DFT results

PtGeSe (Pca21), (100) surface, 6.0 Å film / DFT (PBEsol) / electron affinity (EA): 4.7 eV
NiCoVSi$_3$ (No. 160) / DFT (PBE) (remark: doubtful: it includes the strain energy of another functional's geometry) / E$_f$: -0.4 eV per atom
TiSiO4 (F-43m) / DFT (PBEsol) / lattice parameter a: 7.908 Å / mass density: 1.880 g/cc / nearest-neighbor distance averaged over all atoms: 1.655 Å / Ti–neighbour distance averaged over the 4 closest atoms: 1.797 Å
B$_2$CTe (No. 156), 2D form, 2-layer / MS2 / theoretical bandgap energy: 0.0 eV
Ga$_2$AlIn$_3$P$_3$As$_3$ (No. 157) / DFT (PBE) / lattice parameter a: 7.126 Å / lattice constant c: 6.823 Å
Al$_3$GaTi$_4$ (No. 47), substitutional Nb on the Ti site (Nb$_\text{Ti}$), 1/16 substitution / DFT (PBE) / DOS within ~0.4 eV of E$_F$: 0.829 states/eV per atom
ZrHfN$_2$ (No. 187) / DFT (PBEsol) / DOS within ~0.4 eV of E$_F$: 0.256 states/eV per atom
hexagonal-diamond germanium (No. 194), (0001) facet, slab thickness 16.7 Å, H-passivated / DFT (PBE) / theoretical bandgap energy: 0.0 eV
Hf2Au (I4/mmm) / DFT (PBE) / lattice parameter a: 3.250 Å / lattice constant c: 11.73 Å [experiment: a = 3.231, c = 11.606 Å (C11b)]
Cu$_4$Co (No. 12), (100) facet, 14.6 Å slab / DFT (PBEsol) / DOS within ~0.2 eV of E$_F$: 0.788 states/eV per atom / spin polarization around the Fermi energy: -56.79 % / largest atomic spin magnetic moment: 1.576 Bohr magnetons
SnCuAg$_2$ (No. 31), (100) facet, 7.1 Å slab / DFT (PBEsol) / DOS within ~0.2 eV of E$_F$: 0.322 states/eV per atom
SnSiGe$_2$ (No. 122), substitutional Sb on the Ge site (Sb$_\text{Ge}$), 1/16 substitution / DFT (r2SCAN) / lattice parameter a: 5.903 Å / lattice constant c: 11.55 Å / doped-site bond distance d$_{avg}$, averaged over the 4 nearest neighbours: 2.720 Å / lattice volume change on a per-atom basis: 2.184 %